With r2SCAN+rVV10, we obtain for Mn₃In₂Cl₈ in C2/m a D_calc of 3.21 g cm⁻³, a formation energy with respect to competing phases of 37 meV per atom and an energy of cohesion of 3.45 eV/atom.
With r²SCAN, we obtain for δ-NbNi₃ a D_calc of 9.28 g cm⁻³, a formation energy with respect to competing phases of -79 meV per atom, an energy of cohesion of 5.38 eV/atom and a density of states at the Fermi energy of 0.63 per eV per atom.
With r²SCAN, we obtain for TiVW₂ in Fm-3m a D_calc of 12.50 g cm⁻³, an energy of cohesion of 6.33 eV/atom and a density of states at the Fermi energy of 0.761 per eV per atom.
With r²SCAN, we obtain for Ra2Zr6N9 in P-1 a D_calc of 7.07 g cm⁻³, a formation energy with respect to competing phases of 3 meV per atom, an energy of cohesion of 6.36 eV/atom and a density of states at the Fermi energy of 0.19 per eV per atom.
With r2SCAN+rVV10, we obtain for La₂In₃Bi₃ in Pmmm a D_calc of 8.98 g cm⁻³, a formation energy with respect to competing phases of 24 meV per atom, an energy of cohesion of 3.64 eV/atom and a density of states at the Fermi energy of 0.45 per eV per atom.
With r2SCAN+rVV10, we obtain for CsHf10RhZn3Bi4 in P4mm a D_calc of 10.94 g cm⁻³, a formation energy with respect to competing phases of 54 meV per atom, an energy of cohesion of 4.98 eV/atom and a density of states at the Fermi energy of 0.60 per eV per atom.
Calculations on RhPdAl₂ in R-3m with r²SCAN yield a D_calc of 7.96 g cm⁻³, an energy of cohesion of 5.17 eV/atom and a density of states at the Fermi energy of 0.488 per eV per atom.
With r2SCAN+U, we obtain for Bi₄W₂TeO₁₅ in P1 a D_calc of 8.90 g cm⁻³ and a formation energy with respect to competing phases of 15 meV per atom.
With r²SCAN, we obtain for Zr₄SnB₂N₂ in P3m1 a D_calc of 7.16 g cm⁻³, a formation energy with respect to competing phases of 17 meV per atom, an energy of cohesion of 6.65 eV/atom and a density of states at the Fermi energy of 0.14 per eV per atom.
With r²SCAN, we obtain for TiNbCN in P4/mmm a D_calc of 6.63 g cm⁻³, a formation energy with respect to competing phases of 68 meV per atom, an energy of cohesion of 7.09 eV/atom and a density of states at the Fermi energy of 0.38 per eV per atom.
Calculations on RbLiCuPO4 in P32 with r²SCAN yield a D_calc of 3.81 g cm⁻³, a formation energy with respect to competing phases of 124 meV per atom and an energy of cohesion of 4.64 eV/atom.
With r²SCAN, we obtain for La2Ti3O9 in Cm a D_calc of 5.36 g cm⁻³, a formation energy with respect to competing phases of 29 meV per atom and an energy of cohesion of 6.94 eV/atom.
Calculations on orthorhombic magnesium tin nitride with r²SCAN yield a D_calc of 5.11 g cm⁻³, a formation energy with respect to competing phases of -108 meV per atom and an energy of cohesion of 4.12 eV/atom.
With r²SCAN, we obtain for TmRh₂Si in Cmcm a D_calc of 9.74 g cm⁻³, a formation energy with respect to competing phases of 10 meV per atom and a density of states at the Fermi energy of 0.38 per eV per atom.
With r²SCAN, we obtain for TmCo₄Sn₆ in I-42m a D_calc of 9.04 g cm⁻³, a formation energy with respect to competing phases of 42 meV per atom and a density of states at the Fermi energy of 0.44 per eV per atom.
With r²SCAN, we obtain for TlLaCu₆Al₈O₂₄ in Pm-3 a D_calc of 6.01 g cm⁻³, a formation energy with respect to competing phases of 27 meV per atom and an energy of cohesion of 5.32 eV/atom.